Simulation summary

formula & symmetry & functional & remark & compression modulus [GPa] & experiment \\
\hline
Al3P2As & Pmn21 & GGA-PBE & - & 77 & - \\
HgZnSnSeS$_3$ & No. 1 & PET-OMAD-S (machine-learned potential) & - & 31 & - \\
yttrium monoaluminate (YAlO$_3$) & No. 155 & GGA-PBEsol & - & 182 & YAlO3 (GdFeO3-type perovskite, Pnma): bulk modulus = 192 GPa (isothermal, from high-pressure compression) \\
Na$_3$Li$_3$Cl$_4$Br$_2$ & No. 12 & PET-MAD-S 1.6 (machine-learned potential) & - & 28 & - \\
Al$_2$InGaO$_6$ & No. 146 & SevenNet-l3i5+D3(BJ) (machine-learned potential) & - & 200 & - \\
Sn3SiGe2O12 & P2 & rigid-ion Morse (force field) & doubtful: it relaxed to a cell whose proportions differ from the given one's by over 8% & 12 & - \\
CdGa2O4 & R3m & GFN1-xTB (tight binding) & - & 51 & - \\
Y$_2$Sc$_3$AlN$_6$ & No. 12 & r²SCAN & - & 197 & - \\
ordered Ga$_{0.2}$Al$_{0.8}$P & No. 119 & MACE-MPA-0 (machine-learned potential) & - & 93 & - \\
B1 carborundum & - & MACE-MPA-0 (machine-learned potential) & - & 201 & SiC (phase not stated): bulk modulus = 227 GPa \\
ordered HgSe$_{0.4}$Te$_{0.6}$ & No. 44 & Stillinger-Weber (force field) & - & 46 & - \\
Al$_6$As$_3$SbP$_2$ & No. 8 & GGA-PBEsol & - & 73 & - \\
CdZn$_3$SO$_3$ & No. 6 & SevenNet-l3i5 (machine-learned potential) & - & 80 & - \\
ordered Cd$_{0.5}$Zn$_{0.5}$Te & No. 8 & SevenNet-0+D3(BJ) (machine-learned potential) & - & 44 & - \\
W$_2$MoSi$_6$ & No. 21 & PET-OMat-S (machine-learned potential) & - & 208 & - \\
In$_2$AlGaO$_6$ & No. 146 & SevenNet-0 (machine-learned potential) & - & 156 & - \\
SnGeSi$_2$O$_8$ & No. 1 & SevenNet-0+D3(BJ) (machine-learned potential) & - & 18 & - \\
TaNbO$_5$ & No. 26 & GGA-PBE & - & 21 & - \\
Co$_2$PdNi & No. 47 & EAM (force field) & - & 166 & - \\
ordered In$_{0.2}$Ga$_{0.8}$As & No. 82 & PET-MAD-S 1.6+D3(BJ) (machine-learned potential) & - & 63 & - \\
W$_3$Ru$_3$Al$_2$Si & No. 174 & PET-OMat-S (machine-learned potential) & - & 215 & - \\
CoNi$_2$Cu & No. 99 & EAM (force field) & - & 164 & - \\
In2Al3P5 & Imm2 & PET-OMat-S (machine-learned potential) & - & 73 & - \\
FeCo$_2$Ni & No. 123 & GGA-PBEsol & - & 232 & - \\
Ru$_4$Rh$_2$CoNiAl$_8$ & No. 65 & PET-OMat-S (machine-learned potential) & - & 183 & - \\
AlNbO4 & Pnc2 & MACE-MPA-0+D3(BJ) (machine-learned potential) & - & 181 & - \\
TiIrO$_4$ & No. 65 & MACE-MPA-0 (machine-learned potential) & - & 207 & - \\
BaSnO$_2$ & No. 14 & GGA-PBEsol & - & 55 & - \\
Cd$_2$Zn$_8$S$_8$TeSe & No. 6 & PET-MAD-S 1.6 (machine-learned potential) & - & 66 & - \\
germanium (Ge) & - & r2SCAN+rVV10 & - & 76 & bulk modulus = 77.2 GPa (isothermal) \\
Se2SiO6 & P21/c & SevenNet-l3i5 (machine-learned potential) & - & 46 & - \\
Y$_2$HfB$_6$ & No. 166 & GGA-PBEsol & - & 200 & - \\